DFT results

Q: What does DFT (r2SCAN) give for Ta at the Cu/SiO2 coincidence phase boundary, (111) plane of Cu against the O-terminated (0001) plane of α-quartz SiO2 (area per solute 0.66 nm², supercell with 4:1 surface cells, rotation angle 0°, in-plane strains in SiO2 of 2.8% and 2.8%) (remark: not checked against measurements; an idealized interface, with no sites tried inside the SiO2; may depend strongly on the coverage; the conductor would break within itself first; the bare oxygen-rich face may have a lower form)?
A: The E_seg^FS, solute from a bulk substitutional site in Cu to the Cu fracture surface (negative = binding) is -0.85 eV.

Task: estimate the DFT (r2SCAN) result for Ga at the coincidence interface of Cu(111) with Ta-terminated WC-type TaN(0001) (one solute atom per 0.66 nm², matched at 4:3 surface cells, rotated by 30°, TaN strained by -0.6% and -0.6%) (remark: not checked against measurements; an idealized interface, with no sites tried inside the TaN; the host has moments that may be an artifact; the conductor would break within itself first).
Answer: E_seg^FS, solute from a bulk substitutional site in Cu to the Cu fracture surface (negative = binding) -0.48 eV

Q: What does DFT (r2SCAN) give for Br solute at the Cu(111)∥bcc-Ta(110) CSL interface (one solute atom per 0.78 nm², with Ta strained 3.1% and -2.7% to fit a 14:10 surface-cell match at 10.2° rotation) (remark: not checked against measurements; an idealized interface, with no sites tried inside the Ta; the conductor would break within itself first)?
A: The E_seg^FS, solute from a bulk substitutional site in Cu to the Cu fracture surface (negative = binding) is -4.22 eV.

Task: estimate the DFT (r2SCAN) result for W segregant at the coincidence interface between Cu(111) and β-Si3N4(0001) (area per solute 0.50 nm², supercell with 9:1 surface cells, rotation angle 0°, in-plane strains in Si3N4 of -0.3% and -0.3%) (remark: not checked against measurements; an idealized interface, with no sites tried inside the Si3N4; the fracture surfaces are metastable; the conductor would break within itself first; holds only for this coverage, as the guest rebuilds the face; includes a transfer of charge that parted faces wouldn't have).
Answer: solute segregation energy to the free Si3N4 fracture surface relative to a substitutional site in bulk Cu (negative if bound) -1.47 eV

Task: estimate the DFT (r2SCAN) result for bismuth at the Σ13 (431)[-111] symmetric tilt boundary of face-centered cubic Cu (0.98 nm² per solute atom) (remark: not checked against measurements).
Answer: free-surface segregation energy, ΔE_seg^FS, relative to substitutional solute in bulk Cu, for the lowest-energy site on either fracture surface (negative = segregation favored) -3.28 eV

Task: estimate the DFT (r2SCAN) result for Ti at the coincidence interface of Cu(111) with Al-terminated wurtzite AlN(0001) (one solute atom per 0.72 nm², matched at 13:9 surface cells, rotated by 13.9°, AlN strained by -2.2% and -2.2%) (remark: not checked against measurements; an idealized interface, with no sites tried inside the AlN; the conductor would break within itself first; includes a transfer of charge that parted faces wouldn't have).
Answer: solute segregation energy to the free AlN fracture surface relative to a substitutional site in bulk Cu (negative if bound) 1.24 eV

Q: What does DFT (r2SCAN) give for Ar at the Cu(111)/TiN(111) coincidence interface with N-terminated TiN (area per solute 0.66 nm², supercell with 4:3 surface cells, rotation angle 30°, in-plane strains in TiN of -2.4% and -2.4%) (remark: not checked against measurements; an idealized interface, with no sites tried inside the TiN)?
A: The solute segregation energy to the free TiN fracture surface relative to a substitutional site in bulk Cu (negative if bound) is -6.02 eV.